the reaction H2* → 2 H* on Mo(110) precovered with 4.5 N(CH3)2 per nm² (1.12 nm² cell) was studied in r2SCAN+rVV10//rev-vdW-DF2 (remark: the same calculation in rev-vdW-DF2 missed its lab check on clean surfaces' barriers; the layer rearranges into a higher form than its reference, and a lower one may exist; any barrier to entering the layer is left out; no saddle, as the path falls straight to the products; the top lies below the separated reactants or products), where its energy of the proposed path's top relative to the gas-phase reactant equals -0.16 eV.
the reaction Nb(CH3)3Cl2* → Nb(CH3)3Cl* + Cl* on Si-terminated NbSi2(10-12) precovered with 6.5 CH3 per nm² (in-plane cell area 1.53 nm²) was studied in RPBE//rev-vdW-DF2 (remark: the barrier may be far too high, as the path may not begin at the reactant's lowest pose; the surface itself rearranges; the layer rearranges into a higher form than its reference, and a lower one may exist; may include a further rebuilding of the surface; no saddle was found on the path), where its energy of the proposed path's top relative to the gas-phase reactant equals 4.20 eV.
the reaction H2* → 2 H* on Ru(0001) precovered with 5.9 C2H5 per nm² (1.02 nm² cell) was studied in r2SCAN+rVV10//rev-vdW-DF2 (remark: the same calculation in rev-vdW-DF2 missed its lab check on clean surfaces' barriers; any barrier to entering the layer is left out; no saddle, as the path falls straight to the products; the top lies below the separated reactants or products), where its energy of the proposed path's top relative to the gas-phase reactant equals -0.25 eV.
the breakup of surface-bound SiCl4 into an adsorbed SiCl3 fragment and one chlorine adatom on the scandium/silicon-terminated (010) face of ScSi (c the shortest axis, b the longest) was studied in r2SCAN+rVV10//rev-vdW-DF2 (remark: the same calculation in rev-vdW-DF2 missed its lab check; it probably has a faster way to split; no saddle, as the path falls straight to the products; a reactant or product has no intact minimum), where its energy of the proposed path's top relative to the gas-phase reactant equals -0.41 eV.
Within rev-vdW-DF2, the reaction SiH3Cl* → SiH2Cl* + H* on Si-terminated C54-TiSi2(111) precovered with 3.7 N(CH3)2 per nm² (1.36 nm² cell) (remark: this method missed its lab check on clean surfaces' barriers; any barrier to entering the layer is left out; no saddle, as the path falls straight to the products) is found to have an energy of the proposed path's top relative to the gas-phase reactant of -0.20 eV.
MoCl4* → MoCl3* + Cl* on Si-terminated tetragonal MoSi2(112) with 8.1 Cl/nm² preadsorbed (in-plane cell area 1.24 nm²) was studied in r2SCAN+rVV10//rev-vdW-DF2 (remark: the same calculation in rev-vdW-DF2 missed its lab check on clean surfaces' barriers; the layer has a lower arrangement that the search missed; the surface itself rearranges; may include a further rebuilding of the surface; no saddle, and the path may rise further), where its energy of the proposed path's top relative to the gas-phase reactant equals 1.66 eV.
the splitting of surface-bound SiH2I2 into adsorbed SiHI2 and one hydrogen adatom on the silicon-terminated (112) face of tetragonal WSi2 precovered with 8.0 chlorine atoms per square nanometer (in-plane cell area 1.24 nm²) was studied in RPBE//rev-vdW-DF2 (remark: the layer has a lower arrangement that the search missed; the surface itself rearranges; counts from the reactant's rearranged layer; the top may be too high, as its layer is in a higher form than the reactant's; may include a further rebuilding of the surface; no saddle was found on the path), where its energy of the proposed path's top relative to the gas-phase reactant equals 2.36 eV and its energy of the proposed path's top less that on the clean surface, both relative to the gas equals 1.89 eV.
the reaction AlH2(Cp)* → AlH2* + (Cp)* on Al-terminated NiAl(100) was studied in optB88-vdW//rev-vdW-DF2 (remark: the same calculation in rev-vdW-DF2 missed its lab check; the barrier may be far too high, as the top wasn't joined to the reactant; no saddle, as the path falls straight to the products), where its energy of the proposed path's top relative to the gas-phase reactant equals -2.97 eV.